First-principles data

Crystal  Case  Theory  N↑ − N↓ summed over all Hf atoms [electrons]  N↑ − N↓ summed over all Lu atoms [electrons]  N↑ − N↓ summed over all O atoms [electrons]  N↑ − N↓ summed over all W atoms [electrons]
monoclinic hafnium oxide  tungsten–lutetium defect pair (W(Hf)–Lu(Hf)), 0 charge state, S = 1/2, symmetry close to C1  PBEsol on HSE06 geometries  0.06  0.00  0.25  0.69